[r2SCAN+U] CoZnSi2O6 (space group C2/c): mean Bader basin volume (Zn) = 10.6 Å³, mean Bader basin volume (Co) = 9.3 Å³, mean Bader basin volume (Si) = 2.8 Å³, mean Bader basin volume (O) = 14.1 Å³
[HSE06] Tb2GeNbN5 (space group Cmc21) (remark: 4f levels left out): calculated band gap = 1.04 eV
[r2SCAN] SnNb5Se8 (space group C2/m): mean Bader basin volume (Sn) = 26.0 Å³, mean Bader basin volume (Nb) = 14.4 Å³, mean Bader basin volume (Se) = 24.5 Å³
[r2SCAN] IrCu8 (space group I4/mmm): plasma frequency = 5.55 eV, rms Fermi velocity = 5.86 ×10⁵ m/s, resistivity times mean free path = 9.85 ×10⁻¹⁶ Ω m², lowest plasma frequency = 5.36 eV, highest plasma frequency = 5.64 eV, resistivity times mean free path along best axis = 9.78 ×10⁻¹⁶ Ω m²